{"formula": "Ga5N2PAs2", "sg": "#160", "xc": "r2SCAN", "lattice constant a [Å]": 3.662, "lattice constant c [Å]": 45.05}